DFT results

At the HSE06 hybrid DFT level, near-interfacial oxygen vacancy in the GeO2/Ge(001) system (0.4 Å into the amorphous GeO2 from interface 1, at a site bonded to 2 Ge) (remark: one site in one model; shallow levels aren't counted) shows a stable charge q for E_V ≤ E_F ≤ E_C of Ge of 0.00 e.